amorphous In-Ga-O with In:Ga = 2:1, O atom (bonded to 2 In and 1 Ga; 3.81 Å from the defect) at interstitial H (charge -1; as a hydroxyl; nearest metals In at 2.8 Å, In at 2.9 Å, Ga at 2.9 Å, In at 3.0 Å and In at 3.1 Å) by r2SCAN meta-GGA (remark: such values missed their lab check; a learned potential made the glass; metals trap two of the electrons, and in HSE06 such forms are almost never as stable as charge +1; includes a lasting rearrangement of the glass) -> NQCC C_Q for ¹⁷O 4.02 MHz, asymmetry parameter η of the electric field gradient tensor 0.57
non-crystalline In–Ga–Zn oxide with [In]:[Ga]:[Zn] = 2:3:1, O atom (bonded to 2 In and 1 Zn at 1.90 to 2.23 Å), melt-quench model no. 5, without defects by LAK on r²SCAN geometries (remark: such values missed their lab check; a learned potential made the glass; the sign means little, as η is near 1) -> NQCC C_Q for ¹⁷O -0.80 MHz
am-In₂O₃, O atom (bonded to 4 In at 2.09 to 2.35 Å), melt-quench model no. 6, without defects by LAK on r²SCAN geometries (remark: such values missed their lab check; a learned potential made the glass) -> NQCC C_Q for ¹⁷O -1.68 MHz
amorphous Ga-Zn-O with Ga:Zn = 1:1, O atom (bonded to 1 Ga and 2 Zn at 1.81 to 1.95 Å), melt-quench model no. 3, without defects by LAK on r²SCAN geometries (remark: such values missed their lab check; a learned potential made the glass) -> NQCC C_Q for ¹⁷O 4.48 MHz
amorphous InGaZnO4 (cooled at 3 K/ps), O atom (bonded to 1 In, 1 Ga and 2 Zn; 2.54 Å from the defect) at an O vacancy (charge +2; the missing O was bonded to 2 Ga and 2 Zn; nearest metals Ga at 2.1 Å, Zn at 2.2 Å, Zn at 2.3 Å, Ga at 2.4 Å and In at 3.4 Å) by HSE06 on r²SCAN geometries (remark: such values missed their lab check; a learned potential made the glass) -> NQCC C_Q for ¹⁷O 0.91 MHz
non-crystalline In–Ga–Zn oxide with [In]:[Ga]:[Zn] = 5:1:3, O atom (bonded to 3 In and 1 Zn; to 2 In and 2 Zn without the defect; 2.19 Å from the defect) at an O vacancy (charge +2; the missing O was bonded to 2 In and 2 Zn; nearest metals In at 2.1 Å, Zn at 2.2 Å, In at 2.6 Å, Zn at 2.8 Å and In at 3.4 Å) by LAK on r²SCAN geometries (remark: such values missed their lab check; a learned potential made the glass) -> NQCC C_Q for ¹⁷O 2.17 MHz
non-crystalline In–Ga–Zn oxide with [In]:[Ga]:[Zn] = 4:1:1, O atom (bonded to 2 In, 1 Ga and 1 Zn; 3.85 Å from the defect) at interstitial H (charge +1; as a hydroxyl; nearest metals In at 2.5 Å, In at 2.6 Å, In at 2.6 Å, In at 2.7 Å and Ga at 2.8 Å) by LAK on r²SCAN geometries (remark: such values missed their lab check; a learned potential made the glass) -> NQCC C_Q for ¹⁷O -3.21 MHz
amorphous In-Ga-O with In:Ga = 1:2, O atom (bonded to 4 In at 2.10 to 2.29 Å), melt-quench model no. 5, without defects by LAK on r²SCAN geometries (remark: such values missed their lab check; a learned potential made the glass) -> NQCC C_Q for ¹⁷O -2.90 MHz
amorphous In-Ga-Zn oxide (In:Ga:Zn = 1:3:6), O atom (bonded to 1 In, 1 Ga and 2 Zn; 3.43 Å from the defect) at interstitial H (charge +1; as a hydroxyl; nearest metals Zn at 2.4 Å, Zn at 2.4 Å, Zn at 2.5 Å, Ga at 2.6 Å and Zn at 2.6 Å) by r2SCAN meta-GGA (remark: such values missed their lab check; a learned potential made the glass) -> NQCC C_Q for ¹⁷O 2.59 MHz, asymmetry parameter η of the electric field gradient tensor 0.69
amorphous In-Ga-O with In:Ga = 1:5, O atom (bonded to 2 Ga at 1.78 to 1.79 Å), melt-quench model no. 6, without defects by r²SCAN with semicore states (remark: such values missed their lab check; a learned potential made the glass) -> NQCC C_Q for ¹⁷O -4.87 MHz
amorphous In-Zn-O with In:Zn = 1:5, O atom (bonded to 3 In and 1 Zn; 3.26 Å from the defect) at an O vacancy holding one H (charge +1; as H on metal; the missing O was bonded to 1 In and 3 Zn; nearest metals In at 2.0 Å, Zn at 2.1 Å, Zn at 2.3 Å, Zn at 3.1 Å and Zn at 3.2 Å) by r2SCAN meta-GGA (remark: such values missed their lab check; a learned potential made the glass) -> NQCC C_Q for ¹⁷O 1.97 MHz, asymmetry parameter η of the electric field gradient tensor 0.85
amorphous Ga2O3, O atom (bonded to 3 Ga at 1.83 to 2.01 Å) (the 2nd highest in coupling of 5 such), defect-free, quenched sample 6 by r²SCAN with semicore states (remark: such values missed their lab check; a learned potential made the glass) -> NQCC C_Q for ¹⁷O 6.30 MHz